Calculations on the (100) surface of UGeTe (I4/mmm) (4.1 Å film) with PBEsol yield a N(E) within ~0.2 eV of EF of 2.589 states/eV per atom, a spin polarisation near the Fermi level of 80.15 % and a maximum site-projected spin moment of 1.915 μ_B.